Computed values

compound & system & theory & remark & initial-state contribution to the Zn 1s binding energy shift from the average over Zn atoms in the defect-free film [eV] & Zn 1s binding energy shift without final-state effects, relative to the same atom in the absence of the defect [eV] \\
\hline
amorphous InGaZnO4 of low density (5.53 g/cm³) & Zn atom (bonded to 4 O; 3.87 Å from the defect) at interstitial H (charge -1; as H on metal; nearest metals In at 1.7 Å, Zn at 2.7 Å, In at 2.7 Å, Zn at 3.9 Å and Ga at 3.9 Å) & r²SCAN & not checked against measurements; a learned potential made the glass; usually not the lowest form at this charge; includes a lasting rearrangement of the glass; without the cell's charged background, about 0.2 eV higher per unit of positive charge; with the core hole its sign may differ & -0.12 & -0.12 \\